ordered Hf0.5Zr0.5N (Pmmn), Nb-on-Hf substitution (Nb_{Hf}), 1 out of 8 by r²SCAN => near-Fermi-level density of states (DOS, window half-width ≈ 0.4 eV) 0.260 states/eV per atom
Pt5SSe4Te5 (P3m1), neutral Se vacancy (V_{Se}) (site 2 of 4), simulation box of 45 atoms by HISS => near-Fermi-level density of states (DOS, window half-width ≈ 0.4 eV) 0.200 states/eV per atom
Ru-Ni-Cu-Al compound Ru6NiCu2Al5 (P4mm), Fe-on-Ru substitution (Fe_{Ru}) (site 3 of 6), Fe doping level: 16.7% by r²SCAN => unit cell dimension a 3.008 angstrom, cell parameter along the c axis 19.93 angstrom
ThCr2Si2-type TbFe2Ge2 (I4/mmm), (100) surface, 7.9 Å film by PET-OMat-S (machine-learned potential) => surface energy σ 1.55 J/m^2
PbSi2C3 (P3m1), P-on-Si substitution (P_{Si}) (site 1 of 4), 1 out of 12 by PBEsol => energy of substitution 1.57 eV
barium gold germanide (Ba2Au3Ge) (Pmm2), neutral Au vacancy (V_{Au}) (next to 1 Au and 2 Ge), simulation box of 24 atoms by r²SCAN+D3(BJ) => near-Fermi-level density of states (DOS, window half-width ≈ 0.4 eV) 0.523 states/eV per atom
magnesium indium nitride (Mg6In2N) (Fm-3m) by PBEsol => cell volume per atom 19.1 Å³ per atom
elpasolite AlLiK2H6 by RS-DDH => calculated largest energy gap near the Fermi level 4.391 eV, calculated energy gap between occupied and unoccupied states 4.391 eV
HfZrS2Te2 (Cm), sheet, 2 layers by HISS => calculated VBM–CBM gap 0.63 eV
gallium aluminum arsenide (Ga4Al3As7) (P1), neutral interstitial As (As_{i}), 42-atom cell, chemical potentials of the pure elements by r²SCAN+D3(BJ) (remark: doubtful: it includes the strain energy of another functional's geometry) => formation enthalpy 3.61 eV
MnFe11Ir4 (Pm-3m) by PBEsol => E_f 0.02 eV per atom
WTa4C2N3 (P3m1), vanadium-on-Ta substitution (site 2 of 4), 1 out of 16 by PBEsol => energy of substitution 0.32 eV
BaSiP2O8 (C2/m), Br-on-O substitution (Br_{O}) (4-fold site), 1 out of 24 by HSE06 => unit cell dimension a 8.101 angstrom, b 4.987 angstrom, cell parameter along the c axis 7.903 angstrom, mean distance between the dopant and the closest atom 2.791 angstrom, relative change in mean atomic volume 5.456 %
In2ZnPdIr2Ti3 (Amm2) by r²SCAN => unit cell dimension a 3.051 angstrom, b 12.96 angstrom, cell parameter along the c axis 7.501 angstrom, density 10.41 g cm⁻³, mean NN distance 2.621 angstrom, average distance d_avg from Ti to the 13 nearest atoms 2.926 angstrom
Mg-Pt compound Mg5Pt3 (P-1), neutral Mg vacancy (V_{Mg}) (site 3 of 3), Pt-rich environment, 32 atoms per supercell by HSE06 (remark: doubtful: it includes the strain energy of another functional's geometry) => formation enthalpy 0.81 eV
niobium tungsten silicide (Nb2WSi2) (P4/mbm) by HSE06 => cell volume per atom 15.1 Å³ per atom